Simulation summary

crystal  symmetry  case  method  remark  result
Bi2Ge3O9  P63/m  Pb on Bi's site  r2SCAN with HSE06 band edges  -  (0/−) defect level above the top of the valence band 1.22 eV; (0/−) defect level below the bottom of the conduction band 3.31 eV
α-aluminum(III) oxide  -  (H$_{\mathrm{i}}$–Ga$_{\mathrm{Al}}$) defect complex  DFT (r2SCAN)  -  (+/−) defect level above the top of the valence band 4.47 eV
rhombohedral HgIn$_4$P$_4$S  R3m  H$_{\mathrm{i}}$ center  hybrid DFT (HSE06)  -  (+/0) defect level above the top of the valence band 1.17 eV; (+/0) defect level below the bottom of the conduction band 0.00 eV
rhombohedral lunar caustic  R3c  Co$_{\mathrm{Ag}}$ center  r2SCAN with HSE06 band edges  further charges may be stable  (2+/+) defect level above the top of the valence band 0.30 eV; (2+/+) defect level below the bottom of the conduction band 3.28 eV; (+/0) defect level above the top of the valence band 2.48 eV; (+/0) defect level below the bottom of the conduction band 1.10 eV
hexagonal PrErH$_2$Cl$_4$  P-6m2  Er$_{\mathrm{i}}$ center  r2SCAN+rVV10 with HSE06 band edges  further charges may be stable; 4f levels left out  (3+/2+) defect level above the top of the valence band 2.89 eV; (3+/2+) defect level below the bottom of the conduction band 2.11 eV; (2+/+) defect level above the top of the valence band 3.84 eV; (2+/+) defect level below the bottom of the conduction band 1.16 eV
monoclinic lanthanum calcium oxoborate  Cm  N$_{\mathrm{O}}$ center, at (0.32, 0.27, 0.95) on the 4b Wyckoff position  DD-RSH-CAM  -  (2+/+) defect level above the top of the valence band 0.53 eV; (2+/+) defect level below the bottom of the conduction band 7.53 eV; (+/0) defect level above the top of the valence band 2.04 eV; (+/0) defect level below the bottom of the conduction band 6.01 eV; (0/−) defect level above the top of the valence band 4.23 eV; (0/−) defect level below the bottom of the conduction band 3.82 eV
monoclinic strontium indium oxide (Sr$_2$In$_2$O$_5$)  C2/m  Li$_{\mathrm{Sr}}$ center  r2SCAN with HSE06 band edges  further charges may be stable  (0/−) defect level above the top of the valence band 1.04 eV; (0/−) defect level below the bottom of the conduction band 2.00 eV
epsilon-Bi2O3  Pccn  Sn on Bi's site  r2SCAN with HSE06 band edges  -  (+/−) defect level above the top of the valence band 1.86 eV; (+/−) defect level below the bottom of the conduction band 1.41 eV
tetragonal CuAl$_3$P$_2$Se$_2$  P-4m2  O$_{\mathrm{P}}$ center  hybrid DFT (HSE06)  further charges may be stable  (+/−) defect level above the top of the valence band 1.13 eV; (+/−) defect level below the bottom of the conduction band 0.77 eV
KTaS5  P21/c  Br on S's site, site 4e at 0.45 0.08 0.05  DD-RSH-CAM  -  (+/0) defect level above the top of the valence band 1.75 eV; (+/0) defect level below the bottom of the conduction band 1.23 eV; (0/−) defect level above the top of the valence band 1.90 eV; (0/−) defect level below the bottom of the conduction band 1.08 eV
KNaTe  Pnma  K vacancy  r2SCAN+rVV10 with HSE06 band edges  further charges may be stable  (0/−) defect level above the top of the valence band 0.68 eV; (0/−) defect level below the bottom of the conduction band 2.22 eV
rhombohedral yttrium oxide fluoride  -  V$_{\mathrm{O}}$ center  hybrid DFT (HSE06)  further charges may be stable  (2+/+) defect level above the top of the valence band 4.58 eV; (2+/+) defect level below the bottom of the conduction band 2.06 eV; (+/0) defect level above the top of the valence band 4.82 eV; (+/0) defect level below the bottom of the conduction band 1.82 eV; (0/−) defect level above the top of the valence band 6.06 eV; (0/−) defect level below the bottom of the conduction band 0.59 eV